First-principles data

Formula	Symmetry	Method	Incompressibility [GPa]
B2 Co4 H1	#121	r2SCAN	264
Al3 Co2 Fe1 Mn1	#107	r2SCAN	140